Computed values

PmSc(BO3)2 in R-3 by r2SCAN shifted to the HSE06 gap => refractive index at 589 nm (E ⊥ c) 1.83, index of refraction for c-polarized light (589 nm) 1.77
(NH4)2S2O8 in P21/c by r2SCAN+rVV10 => effective mass of electrons at an angle of 6° to the crystallographic a axis 14 m_0